DFT results

r2SCAN meta-GGA gives an Au dopant on a Si site (AuSi) in α-quartz SiO2 (P3221, No. 154) (M_tot = 2 μ_B at q = +1, M_tot = 1 μ_B at q = 0) (remark: from an extrapolated curve; such values missed their lab check) a relaxation energy (charge +1, from the geometry of charge 0) of 0.65 eV.

r2SCAN meta-GGA predicts that Si on N's site in beta-Si3N4 (P63/m) (on the N site with 3 Si neighbours at a mean 1.73 Å, net spin 0 μB at charge +1 and 1 μB at charge 0) (remark: one charge is never the lowest (negative U); such values missed their lab check) has a relaxation energy (charge +1, from the geometry of charge 0) of 1.26 eV, a Huang Rhys factor (charge +1, from the geometry of charge 0) of 21, an effective phonon energy (charge +1, along the +1/0 configuration coordinate) of 53 meV, a relaxation energy (charge 0, from the geometry of charge +1) of 1.34 eV, a Huang Rhys factor (charge 0, from the geometry of charge +1) of 41 and an effective phonon energy (charge 0, along the +1/0 configuration coordinate) of 29 meV.

HSE06 hybrid DFT predicts that C on O's site in β-Ga2O3 (C2/m) (on the O site with 3 Ga neighbours at a mean 1.91 Å, net spin 0 μB at charge +4 and 1 μB at charge +3, in a metastable form at charge +4) (remark: it has rearranged away from the named sites; one charge is never the lowest (negative U); an unsure charge correction; such values missed their lab check) has a relaxation energy (charge +4, from the geometry of charge +3) of 1.59 eV, a Huang Rhys factor (charge +4, from the geometry of charge +3) of 42, an effective phonon energy (charge +4, along the +4/+3 configuration coordinate) of 34 meV, a relaxation energy (charge +3, from the geometry of charge +4) of 1.45 eV, a Huang Rhys factor (charge +3, from the geometry of charge +4) of 35 and an effective phonon energy (charge +3, along the +4/+3 configuration coordinate) of 37 meV.

HISS predicts that Mn on La's site in hexagonal La2O3 (P-3m1) (net spin 4 μB at charge 0 and 5 μB at charge -1) (remark: a lower electronic state was found; such values missed their lab check) has a relaxation energy (charge 0, from the geometry of charge -1) of 2.04 eV and a relaxation energy (charge -1, from the geometry of charge 0) of 2.73 eV.

r2SCAN meta-GGA gives a Ru dopant on a Hf site (RuHf) in monoclinic HfO2 (P21/c, No. 14) (total magnetic moment 1 μB for q = -3 and 0 μB for q = -4, metastable configuration at q = -3) (remark: one charge is never the lowest (negative U); such values missed their lab check) a relaxation energy (charge -3, from the geometry of charge -4) of 1.54 eV and a relaxation energy (charge -4, from the geometry of charge -3) of 1.59 eV.

r2SCAN meta-GGA predicts that a vacancy on the Zn sublattice adjacent to a H interstitial (V_Zn–H_i) in monoclinic ZnGaInO4 (P2/m, No. 10) (cation-ordered cell, M = 1 μB at charge 0, M = 0 μB at charge -1) (remark: one charge is never the lowest (negative U); from an extrapolated curve; such values missed their lab check) has a relaxation energy (charge 0, from the geometry of charge -1) of 0.34 eV and a Huang Rhys factor (charge 0, from the geometry of charge -1) of 6.8.

r2SCAN meta-GGA gives a vacancy of Al in α-Al2O3 (R-3c) (net spin 3 μB at charge +2 and 2 μB at charge +1) (remark: the same atoms are lower as another defect; the spin is unsure; from an extrapolated curve; such values missed their lab check) a relaxation energy (charge +2, from the geometry of charge +1) of 0.74 eV and a Huang Rhys factor (charge +2, from the geometry of charge +1) of 11.

DD-r2SCAN predicts that a Cl interstitial (Cl_i) in diamond cubic Si (M_tot = 0 μ_B at q = +1, M_tot = 1 μ_B at q = 0) (remark: from an extrapolated curve; such values missed their lab check) has a relaxation energy (charge 0, from the geometry of charge +1) of 0.03 eV and a Huang Rhys factor (charge 0, from the geometry of charge +1) of 2.5.

HSE06 hybrid DFT predicts that a Ni dopant on a Si site (NiSi) in zinc-blende SiGe (chemically ordered alloy, total spin moment of 2 μ_B in the 0 charge state and 1 μ_B in the -1 charge state) (remark: the same atoms are lower as another defect; the spin is unsure; such values missed their lab check) has a relaxation energy (charge 0, from the geometry of charge -1) of 0.15 eV, a Huang Rhys factor (charge 0, from the geometry of charge -1) of 13, an effective phonon energy (charge 0, along the 0/-1 configuration coordinate) of 12 meV, a relaxation energy (charge -1, from the geometry of charge 0) of 0.12 eV, a Huang Rhys factor (charge -1, from the geometry of charge 0) of 9.6 and an effective phonon energy (charge -1, along the 0/-1 configuration coordinate) of 13 meV.

r2SCAN meta-GGA gives a N interstitial (N_i) in 4H-SiC (M_tot = 1 μ_B at q = +2, M_tot = 0 μ_B at q = +1) (remark: one charge would lose its carrier to a band; such values missed their lab check) a relaxation energy (charge +2, from the geometry of charge +1) of 0.37 eV, a Huang Rhys factor (charge +2, from the geometry of charge +1) of 5.3, an effective phonon energy (charge +2, along the +2/+1 configuration coordinate) of 61 meV, a relaxation energy (charge +1, from the geometry of charge +2) of 0.46 eV, a Huang Rhys factor (charge +1, from the geometry of charge +2) of 6.2 and an effective phonon energy (charge +1, along the +2/+1 configuration coordinate) of 68 meV.

HISS predicts that a Ru dopant on a Ga site (RuGa) in wurtzite GaN (P63mc, No. 186) (total magnetic moment 3 μB for q = 0 and 4 μB for q = -1, metastable configuration at q = 0) (remark: a lower electronic state was found; the spin is unsure; such values missed their lab check) has a relaxation energy (charge 0, from the geometry of charge -1) of 0.75 eV, a Huang Rhys factor (charge 0, from the geometry of charge -1) of 14, an effective phonon energy (charge 0, along the 0/-1 configuration coordinate) of 48 meV, a relaxation energy (charge -1, from the geometry of charge 0) of 0.80 eV, a Huang Rhys factor (charge -1, from the geometry of charge 0) of 16 and an effective phonon energy (charge -1, along the 0/-1 configuration coordinate) of 46 meV.

r2SCAN meta-GGA gives a W dopant on a Hf site (WHf) in monoclinic ZrHfO4 (Pc, No. 7) (M_tot = 0 μ_B at q = +2, M_tot = 1 μ_B at q = +1) (remark: such values missed their lab check) a relaxation energy (charge +2, from the geometry of charge +1) of 0.87 eV, a Huang Rhys factor (charge +2, from the geometry of charge +1) of 18, an effective phonon energy (charge +2, along the +2/+1 configuration coordinate) of 41 meV, a relaxation energy (charge +1, from the geometry of charge +2) of 0.86 eV, a Huang Rhys factor (charge +1, from the geometry of charge +2) of 18 and an effective phonon energy (charge +1, along the +2/+1 configuration coordinate) of 40 meV.